First-principles data

α-quartz O2Si (space group P3221, no. 154), Ga-on-Si substitution, charge 0, spin 1/2, about C1 symmetry, nucleus: Si with 4 O at 1.60 to 1.62 Å, 4.06 Å from the atom with the most spin by DD-PBE0 on HSE06 geometries (remark: HSE06, which gave the structure, may spread the hole too far; the isotropic part lacks core polarization) -> ²⁹Si a_iso 0.37 MHz, ²⁹Si anisotropic hyperfine parameter b (with A∥ = a + 2b) -0.30 MHz